Simulation summary

MACE-MPA-0 (machine-learned potential) predicts that Co3 Rh1 (No. 65) (remark: without LO-TO splitting) has a top zone-centre optical mode of 242 cm⁻¹.